Compound  Symmetry  Case  Method  Remark  Result
PbBiSbO6  P312, no. 149  -  DD-r2SCANH  -  computed band gap 2.36 eV
Mg2Co2Ge  P4/mbm, no. 127  -  DFT-LDA  doubtful: it includes the strain energy of another functional's geometry  formation energy -0.21 eV per atom
GaSe  P-6m2  B substituting for Se (site 1 of 2), 1 in 16  optB86b-vdW  doubtful  net spin moment of the cell 0.996 μB
BaTeSe2  C2/c  (001) surface, 10.8 Å film  HSE  doubtful: it includes the strain energy of another functional's geometry  surface energy 0.14 J/m²
SrCaO2  P4/mmm  -  r²SCAN  -  volume 15.6 Å³ per atom
Sc2AsTe  R-3m, no. 166  point defect Cl_Te, site fraction 1/7  r²SCAN  -  lattice constant a 3.966 Å; lattice constant c 20.01 Å; mean distance from the doped site to its 6 nearest neighbours 3.019 Å; change in volume per atom -0.923 %
Rh3Pd  I4/mmm, no. 139  -  TASK  -  computed band gap 0.00 eV
Pd5Cu4(110) surface  I4/mmm, no. 139  11.4 Å thick film  PET-OMat-S (machine-learned potential)  -  surface energy 1.50 J/m²
LaPtAs(110) surface  I4_1md, no. 109  7.4 Å thick film  TM  -  electron affinity 3.50 eV
Hf3Ti2Se10  P-3m1  I substituting for Se (site 3 of 5), 1 in 30  rVV10  -  substitution energy 0.20 eV
VMoPt14  P4/mmm, no. 123  point defect Vac_Pt^{×} (site 4 of 5), periodic cell with 32 atoms  HSE  -  largest spin moment on one atom 1.850 μB
ScBiS3  P21/m  (100) surface, 6.1 Å film  optB86b-vdW  -  electron affinity 4.49 eV
TiPt4Se10  P-3m1, no. 164  point defect Ga_Pt (site 1 of 2), site fraction 1/12  r2SCAN+D3(BJ)  -  substitution energy -0.22 eV
ZrCu5Al7  C2  neutral Zr-on-Al antisite (next to 9 Al, 4 Cu and 1 Zr), 26-atom cell, from the pure elements  MACE-MPA-0 (machine-learned potential)  -  formation energy 0.34 eV
Ti6CoGa2  P-62m, no. 189  point defect V_Ti^{×} (14-fold site), periodic cell with 27 atoms  r²SCAN  -  density of states within about 0.4 eV of the Fermi level 1.076 states/eV per atom
MoMnIrSi  F-43m, no. 216  -  r²SCAN  doubtful  lattice constant a 5.993 Å; density 11.45 g/cm³; mean distance to the nearest neighbour 2.595 Å; shortest distance between two atoms 2.595 Å